r²SCAN run on NaCl (Fm-3m, No. 225), under uniaxial tension along [111], all other stress components relaxed (remark: past the first instability in r2SCAN) finished: shortest Na-Cl distance (among the unstrained crystal's neighbours, at the highest stress) = 3.37 Å, longest Na-Cl distance (among the unstrained crystal's neighbours, at the highest stress) = 3.37 Å